Simulation summary

Task: estimate the hybrid DFT (HSE06) result for Ca3SrTa2O9 [P-3m1].
Answer: volume per atom 15.0 Å³/atom